Computed values

formula & space group & case & method & remark & isotropic ⁹¹Zr HFCC [MHz] \\
\hline
monoclinic ZrO$_{2}$ & - & substitutional tantalum on the zirconium site next to substitutional lanthanum on the zirconium site, charge +1, spin 1/2, about C1 symmetry, nucleus: Zr with 7 O at 2.03 to 2.27 Å, 2.27 Å from the atom with the most spin & HSE06 hybrid DFT & hardly checked against measurements for such a metal; a lower, rearranged state exists; the isotropic part is numerically unsure by about 3 MHz; the isotropic part lacks core polarization & 5.23 \\
HfZrO4 & Pc & Al on Hf's site next to La on Hf's site, polar orthorhombic phase, Hf and Zr in alternate (001) planes, charge -1, spin 1/2, about C1 symmetry, nucleus: Zr with 7 O at 2.06 to 2.29 Å, 3.55 Å from the atom with the most spin & r2SCAN on HSE06 geometries & this charge is never the stable one; the isotropic part is numerically unsure by about 3 MHz; the isotropic part lacks core polarization; in a test radical the isotropic part was over 25% off the all-electron value & 3.95 \\